At the r2SCAN+rVV10 level, O2 adsorbed on hydroxylated α-Al2O3(0001), with 5.1 terminal OH and 5.1 bridging OH per nm² (0.73 intact molecules per nm²) shows a sum of the net atomic Bader charges over the adsorbate of -0.01 e, an adsorption-induced change in vacuum level, ΔE_vac of -0.03 eV and an absolute Hirshfeld spin moment of the adsorbate of 1.97 Bohr magnetons.

According to r2SCAN+rVV10, the band of the antisymmetric C-H stretch of CH3 bonded to C (2 modes per cell) at the reacting site after the step O-SiMe3* + ZnEt2 → O-ZnEt* + SiMe3Et (earlier: SiMe3(NMe2) binds at O-H and loses NMe2 as HNMe2) on α-cristobalite SiO2(101) with 4.9 single silanols per nm² (1.6 nm² cell) (remark: not checked against measurements; the product may have lower forms) has an I_IR per cell (E ⊥ surface) of 19 km/mol.